Computed values

compound & symmetry & case & theory & net spin moment [μB per atom] \\
\hline
VOF2 (vanadium oxydifluoride) & #44 & spins up-down-up-down & DFT (LDA) & 0.00 \\
Cr2NiSn3 intermetallic & #65 & - & DFT-HSE06 & 1.29 \\